Computed values

## Pb0.257Ge0.743Te (No. 225), random alloy
r²SCAN+rVV10 results
remark: The cell didn't keep the structure that is given, since the atoms of one kind of site moved 0.17 Å together, so its values are those of a distorted form
energy of mixing: 8.9 meV per atom
mixing enthalpy interaction parameter: 0.094 eV per shared site
D_calc: 6.62 g/cm^3
excess volume relative to Vegard's law: 4.9 %

## Ta0.5Nb1.5O5 (C2/c), random alloy
r²SCAN results
energy of mixing: 0.8 meV per atom
mixing enthalpy interaction parameter: 0.014 eV per shared site
D_calc: 6.10 g/cm^3
excess volume relative to Vegard's law: 0.0 %